At the scalar-relativistic CCSD(T) level, a pair of neutral Fe and Pb atoms in vacuum (most stable electronic state found, E = 0 for the dissociated atoms) (remark: not checked against measurements) shows an interaction energy ΔE_int at 0.8 Å of 476.9 eV and an interaction energy ΔE_int at 0.9 Å of 297.4 eV. At the scalar-relativistic CCSD(T) level, an isolated neutral Rh–Rh atom pair (most stable electronic state found, E = 0 for the dissociated atoms) (remark: not checked against measurements; less sure, as one determinant describes the pair poorly) shows an interaction energy ΔE_int at 0.7 Å of 961.8 eV. At the scalar-relativistic CCSD(T) level, a pair of neutral F and Na atoms in vacuum (most stable electronic state found, E = 0 for the dissociated atoms) (remark: not checked against measurements) shows an interaction energy ΔE_int at 1.5 Å of -2.627 eV. According to scalar-relativistic PBE0, a pair of neutral Co and Ag atoms in vacuum (most stable electronic state found, E = 0 for the dissociated atoms) (remark: not checked against measurements) has an interaction energy ΔE_int at 2.2 Å of -1.022 eV.